Simulation summary

gas-phase oxidative addition Ru(C2H5)Cp(CO) + SiH2Cl2 → RuH(SiHCl2)(C2H5)Cp(CO)
functional: transition-state theory with Eckart tunneling on ωB97M-V//ωB97X-D3(BJ)
remark: this method missed its lab check on rates; may be far slower at low pressure
log10 of the reaction efficiency k/k$_{coll}$ at 100 °C in the high-pressure limit: -11.1
log10 of the reaction efficiency k/k$_{coll}$ at 200 °C in the high-pressure limit: -10.0
log10 of the reaction efficiency k/k$_{coll}$ at 300 °C in the high-pressure limit: -9.2
log10 of the reaction efficiency k/k$_{coll}$ at 400 °C in the high-pressure limit: -8.7

gaseous TiCpH3⁺, doublet, rearranged, cation of: (cyclopentadienyl)trihydridotitanium
functional: ωB97X-D3(BJ)
ZPE correction: 2.916 eV

vacant O site near the boundary between non-crystalline SiO$_{2}$ and non-crystalline InGaZnO$_{4}$ (model 2), 1.3 Å into the amorphous InGaZnO4 from interface 2, total charge +2, reaction: H in the O vacancy + H on a nearby anion → the vacancy + H2
functional: HISS
remark: one path at one site in one model; not checked against measurements
energy of the transition state relative to the final state: 0.25 eV

AlH$_{2}$I on Al/Ni-terminated NiAl(110)
functional: detailed balance with unit sticking on RPBE//rev-vdW-DF2
remark: the same calculation in rev-vdW-DF2 missed its lab check on binding energies
log₁₀ of the desorption rate coefficient in s⁻¹ at 200 °C: 2.5
log₁₀ of the desorption rate coefficient in s⁻¹ at 300 °C: 5.1
log₁₀ of the desorption rate coefficient in s⁻¹ at 400 °C: 6.8

gas-phase dissociative electron attachment e⁻ + Zr(vinyl)4 → Zr(vinyl)3⁻ (rearranged) + C2H3
functional: ωB97M-V//ωB97X-D3(BJ)
remark: not checked against measurements; a ground state's spin is unsure
E$_{th}$ (thermochemical, 0 K): 2.90 eV

N on O's site in amorphous In-Ga-Zn oxide (In:Ga:Zn = 1:2:1), at an O site originally bonded to Ga at 1.88 Å, Ga at 1.93 Å, Ga at 1.98 Å, Fermi level at the conduction band minimum, against ½N2 and ½O2
functional: DD-PBE0
remark: a learned potential made the glass; not checked against measurements, and a related check on crystals missed; one site in one model; includes a lasting rearrangement of the glass
formation energy in charge state -1: 3.03 eV

threefold-coordinated Ga with a dangling bond, bonded to two As and one O, near the interface of Al$_{2}$O$_{3}$ on the Ga-terminated GaAs(001) surface, 0.8 Å into the GaAs from interface 1, the upper cation-terminated (001) face of GaAs against Al2O3, total charge 0, reaction: Ga-H + H′2 → Ga-H′ + HH′
functional: RPBE
remark: one path at one site in one model; not checked against measurements
ΔE of the final state (reference: passivated site alone at q = 0 and free H$_{2}$): 1.04 eV

Nb–ring bond cleavage on Si-terminated NbSi$_{2}$(10$\bar{1}$2) (Nb(cyclo[CCHCHCHCH])(CO)$_{4}$* → Nb(CO)$_{4}$* + cyclo[CCHCHCHCH]*)
functional: rev-vdW-DF2
stretched Nb-C bond length in the TS geometry (bond breaking): 3.25 Å
magnitude of the imaginary vibrational wavenumber at the saddle point, slab kept rigid: 32 1/cm
Bader charge on the adsorbate in the transition state (net): -1.17 e
ZPE(TS) − ZPE(reactant state): -0.07 eV

O⁺ fragment ion production via e⁻ + WOF → WF + O⁺ + 2e⁻ in the gas phase
functional: ωB97M-V//ωB97X-D3(BJ)
remark: not checked against measurements
E$_{th}$ (thermochemical, 0 K): 21.41 eV

clean Si$_{0.75}$Ge$_{0.25}$(001)-(2×1), coherently strained to the Si lattice constant (−1.0%), reaction SiH4(g) → SiH3* + H* (dissociative adsorption; SiH3 goes to the Ge atom and H to the Si atom) at the two atoms of one dimer (bare Si and bare Ge), lateral cell area of 2.36 nm²
functional: rev-vdW-DF2//r2SCAN+rVV10
remark: r2SCAN+rVV10 missed its lab check on barriers; one random arrangement of the alloy
ΔE‡ (from the adsorbed state): 0.48 eV
ΔE‡ measured from the infinitely separated reactants: 0.10 eV
ΔE‡_rev: 1.71 eV
ΔE‡_overall, largest rise from any state to a subsequent one: 0.48 eV

ligand-exchange pathway from In(CH$_{3}$)$_{3}$ + SiH$_{2}$Cl$_{2}$ to InH(CH$_{3}$)$_{2}$ + SiHCl$_{2}$CH$_{3}$ in the gas phase
functional: transition-state theory with Eckart tunneling on PW6B95-D3(BJ)//ωB97X-D3(BJ)
remark: not checked against measurements
log₁₀ of the rate coefficient in cm³ molecule⁻¹ s⁻¹ at 100 °C in the high-pressure limit: -26.2
log₁₀ of the rate coefficient in cm³ molecule⁻¹ s⁻¹ at 200 °C in the high-pressure limit: -24.0
log₁₀ of the rate coefficient in cm³ molecule⁻¹ s⁻¹ at 300 °C in the high-pressure limit: -22.5
log₁₀ of the rate coefficient in cm³ molecule⁻¹ s⁻¹ at 400 °C in the high-pressure limit: -21.5

RuAl/Hf$_{0.5}$Zr$_{0.5}$O$_{2}$/RuAl capacitor (polar Pca2_1 (001) film, (110) electrodes, short-circuited), 8 cation planes thick, ordered alloy, CsCl-type RuAl strained to fit the film, abrupt single-domain model, polarization counted from cubic fluorite, polarized from bottom to top, with one O vacancy in the outermost layer at the bottom interface, one per 79 Å², neutral cell, planes counted from the interface that the polarization points away from
functional: r2SCAN+rVV10
remark: not checked against measurements
average Bader charge of the cations in cation plane 7: 2.66 e
average Bader charge of the cations in cation plane 8: 2.34 e